A (010)-oriented surface of Y3Pt3InSb2 [Imm2] was studied in DFT (r2SCAN), where its work function equals 3.72 eV.